Computed values

Q: What does SOGGA give for Mo3In in #123?
A: The K_0 is 193 GPa.

Q: What does LDA+U give for Sn2Zn2SSe3 in #160?
A: The average volume per atom is 25 Å^3/atom.